Simulation summary

* L21 NbFe2Al, biaxially strained by +1% in the (110) plane: PBEsol energy relative to the unstrained cell 3.165 meV/atom, mean in-plane stress, positive in tension 4.340 GPa
* HfTeSe (space group C2/m), biaxially strained by +1.5% in the (100) plane: r2SCAN+D3(BJ) energy relative to the unstrained cell 4.425 meV/atom, mean in-plane stress, positive in tension 1.664 GPa
* trigonal Se (space group P3121), +0.75% uniaxial deformation along [1-100]: r2SCAN+D3(BJ) (remark: doubtful: it relaxed to a cell whose proportions differ from the given one's by over 8%) energy relative to the unstrained cell 0.048 meV/atom, uniaxial stress, positive in tension 0.074 GPa
* indium gallium aluminum phosphide (InGaAl2P4) (space group Cm), biaxially strained by -3% in the (001) plane: r2SCAN energy relative to the unstrained cell 19.26 meV/atom, mean in-plane stress, positive in tension -4.864 GPa
* scandium indium nitride (Sc2InN3) (space group I4/mmm), biaxially strained by +1.5% in the (001) plane: SCAN energy relative to the unstrained cell 5.505 meV/atom, mean in-plane stress, positive in tension 5.557 GPa
* ilmenite-type LiNbO3 (space group R-3), +2% biaxial strain in the (11-20) plane, other dimensions held: PBEsol energy relative to the unstrained cell 4.971 meV/atom, mean in-plane stress, positive in tension 3.425 GPa
* ZnTe (space group P6422), +1.2% biaxial strain in the (11-20) plane: BEEF-vdW energy relative to the unstrained cell 1.951 meV/atom, mean in-plane stress, positive in tension 1.004 GPa
* intermetallic MnFe2Ni (space group I4/mmm), biaxially strained by +2% in the (001) plane: MEAM (force field) energy relative to the unstrained cell 3.041 meV/atom, mean in-plane stress, positive in tension 1.786 GPa
* Au (space group Fm-3m), +3% biaxial strain in the (111) plane: PBEsol (remark: doubtful) energy relative to the unstrained cell 12.35 meV/atom
* β-InSe (space group P63/mmc), +1% uniaxial deformation along [11-20]: PET-OMAD-S+D3(BJ) (machine-learned potential) energy relative to the unstrained cell 0.389 meV/atom, uniaxial stress, positive in tension 0.477 GPa
* GeSi2 (space group I41/amd), +1% uniaxial deformation along [100]: r2SCAN energy relative to the unstrained cell 1.030 meV/atom, uniaxial stress, positive in tension 1.687 GPa
* Fr6H2BrCl3 (space group Cm), biaxially strained by +3% in the (100) plane: PET-MAD-S 1.6 (machine-learned potential) energy relative to the unstrained cell 3.899 meV/atom, mean in-plane stress, positive in tension 0.424 GPa
* indium gallium aluminum phosphide (InGa2AlP4) (space group P-42m), biaxially strained by +1% in the (001) plane: GFN1-xTB (tight binding) energy relative to the unstrained cell 1.389 meV/atom, mean in-plane stress, positive in tension 0.962 GPa
* Pt3TeS2Se3 (space group Cm), -2% uniaxial deformation along [010]: r2SCAN+D3(BJ) energy relative to the unstrained cell 3.216 meV/atom, uniaxial stress, positive in tension -2.452 GPa
* LiNbO3-type LiTaO3, -3% uniaxial deformation along [0001]: MS1 energy relative to the unstrained cell 7.522 meV/atom, uniaxial stress, positive in tension -7.091 GPa
* Mg2C (space group Fm-3m), +1.5% biaxial strain in the (001) plane: vdW-DF3-opt1 energy relative to the unstrained cell 4.182 meV/atom, mean in-plane stress, positive in tension 4.021 GPa
* ordered BaS0.25Se0.75 (space group Cmmm), biaxially strained by +2.4% in the (100) plane: PBEsol energy relative to the unstrained cell 9.141 meV/atom, mean in-plane stress, positive in tension 1.729 GPa
* InGa5P3Sb3 (space group P3m1), biaxially strained by -1% in the (11-20) plane: r2SCAN energy relative to the unstrained cell 2.194 meV/atom, mean in-plane stress, positive in tension -1.399 GPa
* SrTiO3 (space group P21/m), +3% uniaxial strain along [001]: PBEsol energy relative to the unstrained cell 2.743 meV/atom, uniaxial stress, positive in tension 1.857 GPa
* gallium nitride (GaN), -2.4% uniaxial deformation along [1-100]: GFN1-xTB (tight binding) energy relative to the unstrained cell 3.457 meV/atom, uniaxial stress, positive in tension -3.547 GPa
* L10 NiFe (space group P4/mmm), +1% biaxial strain in the (110) plane: EAM (force field) energy relative to the unstrained cell 2.928 meV/atom, mean in-plane stress, positive in tension 4.244 GPa
* InGaSSe (space group R3m), biaxially strained by -3% in the (0001) plane: vdW-DF-cx energy relative to the unstrained cell 14.22 meV/atom, mean in-plane stress, positive in tension -3.145 GPa
* intermetallic Fe3Al (space group Fm-3m), biaxially strained by -1% in the (001) plane: SevenNet-0 (machine-learned potential) energy relative to the unstrained cell 0.714 meV/atom, mean in-plane stress, positive in tension -0.945 GPa
* Ni5Al3 (space group Cmmm), -1% biaxial strain in the (100) plane: PET-OMat-S (machine-learned potential) energy relative to the unstrained cell 1.264 meV/atom, mean in-plane stress, positive in tension -1.783 GPa
* Hg5SSeTe3 (space group R3m), -2% uniaxial strain along [0001]: PBEsol energy relative to the unstrained cell 2.209 meV/atom, uniaxial stress, positive in tension -1.121 GPa
* In3Al2P2Sb3 (space group R3m), biaxially strained by -3% in the (0001) plane: r2SCAN energy relative to the unstrained cell 20.82 meV/atom, mean in-plane stress, positive in tension -4.001 GPa
* AgSc2AsSe2 (space group I-4m2), +1% uniaxial deformation along [100]: PBEsol energy relative to the unstrained cell 0.191 meV/atom, uniaxial stress, positive in tension 0.225 GPa
* ordered In0.25Ga0.75As (space group Pmm2), biaxially strained by -1% in the (010) plane: AM05 energy relative to the unstrained cell 2.052 meV/atom, mean in-plane stress, positive in tension -1.363 GPa
* lead selenide (PbSe2) (space group I4/mcm), +0.75% uniaxial deformation along [100]: GFN1-xTB (tight binding) energy relative to the unstrained cell 0.354 meV/atom, uniaxial stress, positive in tension 0.683 GPa
* stannite Cu2CdSiTe4 (space group I-42m), +1.5% (001) biaxial strain, out-of-plane dimension fixed: r2SCAN energy relative to the unstrained cell 4.475 meV/atom, mean in-plane stress, positive in tension 1.650 GPa
* γ-TaNO, +2.4% (100) biaxial strain, out-of-plane dimension fixed: PET-OMAD-S (machine-learned potential) energy relative to the unstrained cell 24.55 meV/atom, mean in-plane stress, positive in tension 11.59 GPa
* MgCu2In2S5 (space group Cm), +4.5% biaxial strain in the (010) plane, other dimensions held: PBEsol energy relative to the unstrained cell 38.78 meV/atom, mean in-plane stress, positive in tension 5.920 GPa